When a v_O-Hf_Si pair in alpha-quartz silica (charge +1, spin 1/2, about C1 symmetry, nucleus: O with 2 Si at 1.59 to 1.64 Å, 1.59 Å from the atom with the most spin) is calculated with HSE (remark: this charge is never the stable one), the ¹⁷O Fermi contact term is -52.6 MHz, the uniaxial hyperfine constant b of the oxygen-17 nucleus (A∥ = a + 2b) is -9.78 MHz, the oxygen-17 quadrupole coupling constant (QCC) is -5.09 MHz, the asymmetry parameter η is 0.14, the spin-up minus spin-down electron count in the atom's Voronoi cell is 0.065 electrons and the integrated s spin density inside the atomic PAW sphere is 0.006 electrons.
When a v_O-Si_Al pair in α-aluminum oxide in R-3c, No. 167 (charge -2, spin 1/2, about C1 symmetry, nucleus: O with 4 Al at 1.85 to 1.97 Å, 2.96 Å from the atom with the most spin) is calculated with DD-PBE0 on HSE06 geometries, the ¹⁷O Fermi contact term is -33.2 MHz, the uniaxial hyperfine constant b of the oxygen-17 nucleus (A∥ = a + 2b) is -3.14 MHz, the oxygen-17 quadrupole coupling constant (QCC) is 1.89 MHz and the spin-up minus spin-down electron count in the atom's Voronoi cell is 0.033 electrons.
We ran HSE on Mn_Hf in monoclinic hafnia (charge -1, spin 2, about C1 symmetry, nucleus: O with 1 Mn at 1.88 Å and 2 Hf at 2.05 to 2.12 Å, 1.88 Å from the atom with the most spin) and found that its ¹⁷O Fermi contact term is 1.58 MHz, its uniaxial hyperfine constant b of the oxygen-17 nucleus (A∥ = a + 2b) is 2.34 MHz, its oxygen-17 quadrupole coupling constant (QCC) is -3.47 MHz, its asymmetry parameter η is 0.30, its spin-up minus spin-down electron count in the atom's Voronoi cell is 0.004 electrons and its integrated s spin density inside the atomic PAW sphere is -0.001 electrons.
We ran HSE on Co_Zn in wurtzite zinc oxide in P63mc, No. 186 (charge 0, spin 3/2, about C3v symmetry, nucleus: O with 4 Zn at 1.97 to 1.98 Å, 4.98 Å from the atom with the most spin, mean of 9 alike) and found that its ¹⁷O Fermi contact term is -0.40 MHz, its uniaxial hyperfine constant b of the oxygen-17 nucleus (A∥ = a + 2b) is -0.14 MHz, its oxygen-17 quadrupole coupling constant (QCC) is 0.07 MHz, its spin-up minus spin-down electron count in the atom's Voronoi cell is 0.001 electrons and its p-projected spin magnetization within the atom's PAW sphere is 0.001 electrons.